Calculated properties

According to r2SCAN+rVV10, rhombohedral Sr₃O₂Cl₂ (R3̄m) has a volume of 22 Å³/atom.
According to r2SCAN+rVV10, tetragonal ThNI (P4/nmm) has a volume of 26 Å³/atom.
According to r2SCAN+rVV10, tetragonal Cu₃KO₄ (P4/mmm) has a volume of 14 Å³/atom.
According to r2SCAN+rVV10, monoclinic CoNi₂NaO₆ (C2/m) has a volume of 10 Å³/atom.